| compound | system | functional | remark | ΔE vs. Pca2_1 [meV per formula unit] |
|---|---|---|---|---|
| tetragonal (P42/nmc) ZrO2 with La on 6.25% of the cation sites, Ti on 3.12% of the cation sites and compensating vacancies on 1.56% of the O sites | stress-free, one quasi-random Zr29La2TiO63 cell | r2SCAN+rVV10 | this method missed its lab check | -12.2 |
| antipolar Pbca phase of Hf₀.₅Zr₀.₅O₂ with 3.12% of the cations replaced by La, another 3.12% by Y and 1.56% of the O atoms removed for charge compensation | no applied stress, one SQS realization with cell contents Hf₁₅Zr₁₅LaYO₆₃ | LDA | not checked against measurements | -13.5 |